CuLi2O4Ti (C2/m) by r2SCAN+U => density ρ 4.02 g/cm³, signed distance to the hull of all other phases (positive above) 65 meV/atom
O12Si3W2 (R-3c) by DFT-r2SCAN => magnetic moment per atom 0.0 μB per atom
ordered Sr0.5Ca0.5B6O4N4 (Pc) by DFT-HSE06 => volume 10 Å3/atom
C3MoTi3 (Cmcm) by DFT-r2SCAN => magnetic moment per atom 0.0 μB per atom